Simulation summary

[DD-r2SCANH] Al2CO (P-4m2): calculated smallest direct gap = 2.907 eV